## Sc2Mg2Zr4Nb2Al9 (space group P-6m2)
r²SCAN results
E_form: -0.44 eV/atom